DFT results

| Formula | Space group | Case | Method | Remark | Result |
|---|---|---|---|---|---|
| cubic VRu2Si | Fm-3m, #225 | P = 2.5 GPa | DFT (LDA) | not the ground state | average DOS within approximately ±0.2 eV of the Fermi level 1.036 states/eV per atom; average Fermi velocity 1.902 10⁵ m/s; spin polarization near EF 42.51 %; highest spin moment of any atom 0.547 μB |
| AgAl2O3Br | Cm | - | r2SCAN+D3(BJ) | doubtful: it includes the strain energy of another functional's geometry | formation energy -2.27 eV atom⁻¹ |
| rhombohedral CdSnN2 | R-3m, #166 | - | RPA@r2SCAN | - | formation energy 0.23 eV atom⁻¹ |
| LuGaSe2 | R-3m | - | PET-OMat-S (machine-learned potential) | - | bulk elastic modulus 40 GPa |
| HfZr5Rh4Cu2 | I4mm | - | PET-OMat-S (machine-learned potential) | - | V/N 17.6 Å³ per atom |
| tetragonal Au2In2BiSb | P-4m2, #115 | +3% biaxial (001) strain at constant perpendicular cell length | SCAN+rVV10 | - | average DOS within approximately ±0.2 eV of the Fermi level 0.337 states/eV per atom; ΔE vs. the undeformed cell 22.07 meV/atom; mean in-plane normal stress in the tension-positive convention 4.481 GPa |
| HfSn3S5Se3 | R3m | - | DFT-PBEsol | - | V/N 24.2 Å³ per atom |
| Ag2Ga2SSe3 | C2 | - | DFT-HSE06 | - | V/N 24.2 Å³ per atom |
| tetragonal Mg2CdZnO4 | P-4m2, #115 | under uniaxial strain of +1% in the [001] direction | M06-SX | - | calculated Eg^dir 3.172 eV |
| Ga5N2P3 | Imm2 | - | DFT-PBEsol | - | V/N 16.2 Å³ per atom |
| trigonal BeZnSeTe | P3m1, #156 | P = 1.5 GPa | DFT-HSE06 | - | calculated bandgap energy 2.38 eV |
| cubic MgLaScIn | F-43m, #216 | - | DFT-PBEsol | - | average DOS within approximately ±0.2 eV of the Fermi level 0.802 states/eV per atom; average Fermi velocity 2.581 10⁵ m/s; Voigt–Reuss–Hill shear modulus 27.83 GPa; Young's modulus E in the Hill approximation 71.29 GPa; elastic stiffness coefficient c11 67.92 GPa; elastic stiffness coefficient c12 47.39 GPa |